Simulation summary

With r²SCAN with semicore states, we obtain for a Zn atom (bonded to 5 O at 1.98 to 2.34 Å) in amorphous indium gallium zinc oxide with an atomic ratio of In:Ga:Zn = 1:1:4 (defect-free, quenched sample 5) (remark: such values missed their lab check; a learned potential made the glass) a C_Q(⁶⁷Zn) of 30.3 MHz.
Calculations on a C–Sr defect pair (C_O–Sr_Zr) in monoclinic zirconia (charge +1, spin 1/2, on the O site with 3 Zr at a mean 2.09 Å, about C1 symmetry, nucleus: C with 2 O at 1.35 to 1.44 Å, 3 Zr at 2.43 to 2.77 Å and 1 Sr at 2.54 Å, part of the defect and with the most spin) with HSE06 hybrid DFT (remark: this charge is never the stable one) yield an isotropic ¹³C hyperfine coupling constant of 102 MHz, an axial component b of the carbon-13 hyperfine tensor (A∥ = a + 2b) of 58.6 MHz, a ∫(ρ↑ − ρ↓) dV over the atom's Voronoi cell of 0.560 electrons, a s-orbital spin population in the atom's PAW sphere of 0.024 electrons and a PAW-sphere p spin population of the atom of 0.291 electrons.